First-principles data

- Sc₂ZnAl₃ [Pmm2], neutral Zn vacancy defect, 36 atoms per supercell, pure elements as reference: DFT-HSE06 (remark: doubtful: it includes the strain energy of another functional's geometry) defect formation energy 1.66 eV